DFT results

r²SCAN predicts that Ag at the [-111] Σ13 (431) symmetric tilt grain boundary in bcc Mo (substituting for Mo 2.9 Å from the boundary plane, one solute atom per 1.01 nm²) (remark: this method missed its lab check) has a segregation energy relative to a substitutional site in bulk Mo (negative = favorable segregation) of -0.12 eV.